First-principles data

At the DFT-LDA level, polar orthorhombic HfO2 (space group 29) with a cation-site C fraction of 6.25% (stress-free, one Hf30C2O64 SQS, monodomain, 1 = long axis, 3 = polarization direction with fluorite as the nonpolar reference) (remark: not checked against measurements) shows an elastic modulus C11 of 387 GPa, an elastic modulus C22 of 378 GPa, an elastic modulus C33 of 392 GPa, an elastic modulus C23 of 134 GPa, an elastic modulus C13 of 131 GPa and an elastic modulus C12 of 148 GPa. At the harmonic transition-state theory on optB88-vdW//rev-vdW-DF2 level, the reaction MoH(Cp)* → MoH* + (Cp)* on Si-terminated hexagonal MoSi2(10-11) (remark: the same calculation in rev-vdW-DF2 missed its lab check on barriers; the saddle has no imaginary mode on a rigid slab) shows a log10(k1/s⁻¹), forward step, T = 200 °C of -13.3, a log10(k1/s⁻¹), forward step, T = 300 °C of -8.6, a log10(k1/s⁻¹), forward step, T = 400 °C of -5.4 and a log10 of the reverse reaction rate per site in s⁻¹ at unit coverages and 300 °C of 10.4. According to r2SCAN+rVV10, the ligand transfer F* + Sn(acac)2 → acac* + SnF(acac), which hands acac to a top Zn atom (originally bonded to 4 F and 1 O) on fluorinated wurtzite ZnO(10-10), with 11.9 F per nm² (1.34 nm² cell) (remark: this method missed its lab check on barriers; a higher saddle may lie on the way; a lower path may exist; the barrier may be largely the molecule's release from another site; the saddle may be that of another motion; the surface is metastable, as it has a lower form) has a barrier height measured from the adsorbed state of 0.57 eV, a transition state energy with respect to the separated reactants of -1.12 eV and a barrier for the reverse step, starting from the adsorbed products of 1.40 eV. According to ωB97X-D3(BJ), gaseous SiMe2(OSiH3) (name: dimethyl(siloxo)silicon) has a ZPE of 2.832 eV. According to detailed balance with unit sticking on RPBE//rev-vdW-DF2, NH3 adsorbed on Al/Sc-terminated Al3Sc(111) (remark: the same calculation in rev-vdW-DF2 missed its lab check on binding energies) has a log10 of the rate constant for desorption in s⁻¹ at 200 °C of 9.0, a log10 of the rate constant for desorption in s⁻¹ at 300 °C of 10.0 and a log10 of the rate constant for desorption in s⁻¹ at 400 °C of 10.7. According to transition-state theory on ωB97M-V//r2SCAN+rVV10, aniline adsorbed on α-cristobalite SiO2(101) surface with 4.9 NH2 groups per nm² (surface cell area 1.63 nm², p = 10 Pa) (remark: not checked against measurements; the slab has a lower form; the surface is metastable, as it has a lower form) has a log10 of the fractional coverage of physisorbed or chemisorbed intact molecules in equilibrium with the gas at 250 °C, not counting reactions of -6.5. At the scalar-relativistic PBE0 level, a two-atom system of uncharged Ca and Zr in free space (lowest-energy state found, with respect to the isolated atoms) (remark: not checked against measurements) shows an E_int at R = 2 Å of 1.940 eV, an E_int at R = 2.2 Å of 0.614 eV, an E_int at R = 2.4 Å of -0.124 eV and an E_int at R = 2.6 Å of -0.491 eV. According to HSE06 on r2SCAN+rVV10 geometries, monoclinic (P21/c) Hf0.5Zr0.5O2 with Y on 6.25% of the cation sites, compensating vacancies on 1.56% of the O sites and uncompensated vacancies on 3.12% of the O sites (stress-free, one quasi-random Hf15Zr15Y2O61 cell) (remark: not checked against measurements; an electronic state is unsure) has a HOMO energy relative to the polar Pca2_1 phase, anion-aligned of 0.59 eV and a conduction-band offset relative to the polar Pca21 phase (anion-aligned) of 0.05 eV. According to r2SCAN+rVV10, a Br atom (bonded to Ti, and to Cu of the surface; one of 2 alike) of intact adsorbed TiBr4 on Cu(111) (clean surface) (coverage 1.14 × 10¹⁴ cm⁻²) has a d(Br–Ti) of 2.50 angstrom, a r(Br_ads–Cu_surf) of 2.53 angstrom and a vertical position with respect to the top non-H surface atom prior to adsorption of 2.7 angstrom. At the DD-PBE0 on r2SCAN geometries level, an added Na atom in a-InGaZnO4 (in charge state +1, mean value across supercells) (remark: not checked against measurements; a learned potential made the glass) shows a migration barrier over 10 Å from the lowest-energy site of 2.08 eV. At the r2SCAN with HSE06 band edges level, the Ta_Be defect in bromellite (BeO) (remark: a charge may not be stable) shows a lowest value of q among the stable charge states of -4 e. According to ωB97X-D3(BJ), the gas-phase reaction HfCp2Cl2 + cyclo[OSiH2OSiH2OSiH2] → Hf(OSiH2OSiH2OSiH2Cl)Cp2Cl (second reactant: a molecular model of a siloxane ring of three Si; surface modeled: silica) has a Hirshfeld partial charge on Hf in the reaction product of 0.59 e and a q_Hirshfeld(Si) at the reaction site in the product of 0.42 e. At the LAK on r2SCAN geometries level, H-doped ZnO (P63mc, 2.78% of O sites substituted, 1.2×10²¹ cm⁻³) (periodically repeated neutral impurity with 3m point symmetry, at the pure host's r2SCAN lattice constants, SOC not included) (remark: not checked against measurements; another form is close in energy, and other methods may prefer it) shows a Fermi energy measured from the bottom of the conduction band for rigid filling of the undoped host bands with as many electrons of 1.181 eV and a rigid-band density of states at the Fermi level of the undoped host at the same electron concentration of 2e+21 per eV per cm³. At the ωB97X-D3(BJ) level, the gas-phase abstraction Ru(cymene)(tmm) + OH → Ru(cyclo[C(CH(CH3)2)CHCHC(CH2)CHCH])(tmm) + H2O (cymene: p-cymene, tmm: trimethylenemethane) shows an entropy of activation at 298 K with respect to the free reactants (doublet channel, 1 bar standard state) of -165.0 J/(mol K) and a ΔZPVE from the separated reactants to the doublet TS of 0.5 kJ/mol. At the r2SCAN meta-GGA level, an O atom (bonded to 1 In and 3 Zn; 3.28 Å from the defect) at an O vacancy holding two H (charge 0; as two H on metals; the missing O was bonded to 4 In; nearest metals In at 2.3 Å, In at 2.6 Å, In at 2.6 Å, In at 2.8 Å and Zn at 3.0 Å) in amorphous In-Zn oxide (In:Zn = 1:2) (remark: such values missed their lab check; a learned potential made the glass) shows a ¹⁷O C_Q of -2.35 MHz and an electric field gradient asymmetry parameter of 0.49. At the r2SCAN on r2SCAN+rVV10 geometries level, a C atom (bonded to 2 O, and to O and Hf of the surface) of intact adsorbed CO2 on hydroxylated (-111) face of monoclinic-phase HfO2 bearing 2.3 terminal and 2.3 bridging OH groups per square nanometer (coverage 0.76 × 10¹⁴ cm⁻²) (remark: at best metastable, as a reacted form is lower; less sure, as electrons probably drifted into a level that the hole pulls down) shows a Bader charge of C with the core hole (hole charge included) of 0.94 e and an increase in the adsorbate's Bader electron population with the core hole (an overestimate of the charge transfer) of 0.81. At the HSE06//r2SCAN+rVV10 level, the removal of one surface atom as GeBr2(g) on initially clean Ge(100)-p(2×2) with buckled dimers after adsorption of 3.1 HBr molecules per nm² (surface area of 1.28 nm² per cell) (remark: not checked against measurements; an upper bound) shows a removal energy at the easiest site found, with any ligands taken from the surface of 3.71 eV. At the RPBE//rev-vdW-DF2 level, gamma-brass Co2Zn11 (remark: only collinear orders in a small cell were searched) shows a net moment m per formula unit of 0.79 Bohr magnetons and a maximum local moment m_max of 0.38 Bohr magnetons. According to ωB97X-D3(BJ), gaseous TaI⁻ (quartet, anion of: tantalum monoiodide) has a stockholder (Hirshfeld) charge on Ta of -0.54 e, a stockholder (Hirshfeld) charge on I of -0.47 e, a Hirshfeld spin population on the Ta atom of 2.88 and a Hirshfeld spin population on the I atom of 0.12. At the r2SCAN-D4/SMD//B3LYP-D4 with no outer waters level, the aqueous conversion of [Al(C10H12N2O8)]⁻ (distorted octahedral, singlet, ligand bound by 2 amine N and 4 carboxyl O) to [Al(C10H12N2O8)(H2O)]⁻ (octahedral, singlet, ligand bound by 2 amine N and 3 carboxyl O) (balanced by liquid water; ligand, in any protonation state: ethylenediaminetetraacetate) (remark: not checked against measurements) shows a Gibbs energy change under standard-state conditions at 25 °C of 15.2 kJ/mol. At the LDA on r2SCAN+rVV10 geometries level, a free-standing (101) film of 5 cation layers cut from tetragonal (P42/nmc) ZrO2 (indexed on a 3.6 × 3.6 × 5.2 Å cell, with 1 H2O taken up on each face per 45 Å² cell) (remark: not checked against measurements) shows a relative energy (references: bulk monoclinic P21/c and free H2O, 0 K) of 262.0 meV per cation and a ΔE_bulk of the parent phase relative to the m-phase (P21/c) of 54.7 meV per cation. At the r2SCAN+rVV10 level, the reaction Ga(CH3)* + F* + CH4(g) → Ga(CH3)2* + HF(g) at a top Ga atom (originally bonded to 5 F) on amorphous form of GaF3 (surface area of 1.39 nm² per cell) (remark: not checked against measurements; a state may be metastable; one site of one small amorphous model) shows a ΔE_uptake of the ligand of 1.93 eV. At the HSE06 hybrid DFT level, hydrogen ad-atom on a single freestanding sheet of 2H-phase WSe2 shows a thermodynamically stable charge state with the Fermi level at mid-gap of 0.00 e, an upper limit of the stable charge-state range of 1 e and a smallest stable q (signed) of -1 e. According to r2SCAN-D4//ωB97X-D3(BJ), vapor-phase HfCl3(NCO) splitting into neutral HfCl3 and NCO fragments (remark: not checked against measurements) has a BDE at 0 K of 5.37 eV.